First-principles data

* Sc4Zr4C7 [I4/mmm, #139]: DFT-r2SCAN enthalpy of formation -0.77 eV per atom
* SbTe3 [P-3m1]: r²SCAN+rVV10 enthalpy of formation -0.01 eV per atom